At the DFT-r2SCAN level, Y3Th (space group #194) (remark: the magnetic order is undecided) shows a net spin moment of 0.28 μ_B/atom.